Mg₆SiSn₂ (001) (space group Immm) (21.0 Å thick film) was studied in TPSS (remark: doubtful: it includes the strain energy of another functional's geometry), where its surface energy equals 0.65 J/m2.
Within r2SCAN meta-GGA, BCoFe (space group Fmmm) is found to have a density of states within about 0.4 eV of the Fermi level of 0.568 states/eV per atom, a spin polarisation near the Fermi level of -48.28 % and a largest spin moment on one atom of 2.319 μB.
A slab model of the (110) surface of CdSe (approximately 9 Å thick) was studied in GGA-PBE, where its electron affinity equals 4.37 eV.
Within GGA-PBE, Al₃As₄In₂Sb (112̄0) (space group R3m) (8.5 Å thick film) is found to have an electron affinity of 3.95 eV.